Computed values

Within DD-PBE0 on HSE06 geometries, a nitrogen interstitial (N_i) in bixbyite indium oxide (charge +2, spin 1/2, about C1 symmetry, nucleus: In with 5 O at 2.09 to 2.23 Å and 1 N at 2.29 Å, 2.29 Å from the atom with the most spin) is found to have a quadrupolar coupling constant C_Q of ¹¹⁵In of 129 MHz and a N↑ − N↓ in the atom's Voronoi cell of 0.005 electrons.